Computed values

According to r2SCAN+rVV10, a bilayer of BiTeBr (Te-Bi-Br from the bottom) on BiTeBr (Br-Bi-Te from the bottom) sliding from AcB CbA to AcB AcB stacking (stacking written from the bottom layer up, anion sites capitalized) (remark: not checked against measurements) has a peak interlayer shear stress (out of AcB AcB stacking) of 339 MPa.
According to LDA, a bilayer of GaSe-type GaInTe2 (Te-Ga-In-Te from the bottom) sliding from AbbA BaaB to AbbA CbbC stacking (stacking written from the bottom layer up, anion sites capitalized) (remark: not checked against measurements) has a peak interlayer shear stress (out of AbbA CbbC stacking) of 440 MPa.
According to rev-vdW-DF2, a bilayer of α-In2Se3-type Ga2S3 (fourfold side down) on α-In2Se3-type Ga2S3 (fourfold side up) sliding from AcBbA BcCaB to AcBbA CaAbC stacking (sites lettered from the bottom, anions in capitals) (remark: not checked against measurements) has a maximum interlayer shear stress of 298 MPa.